Calculated properties

* TaWSe4 (space group P-6m2): r²SCAN+rVV10 m(Ta) 0.34 Bohr magnetons